Computed values

* perovskite BaZrO3 with 2 Bi substituting for Ba and 1 Ba vacancy per 8 formula units, lowest-energy arrangement identified, zero stress, space group P4mm: r²SCAN+rVV10 (remark: not checked against measurements) largest deviation of O from its ideal lattice site 0.29 Å
* 8-formula-unit perovskite SrZrO3 cell containing 1 In in place of Zr and 1 H on interstitial sites, most favorable arrangement found, P1 symmetry, no external stress: r²SCAN+rVV10 (remark: not checked against measurements) largest deviation of O from its ideal lattice site 0.61 Å, average distance from H to its bonded neighbors 0.977 Å, shortest H bond length 0.977 Å, ECoN(H) 1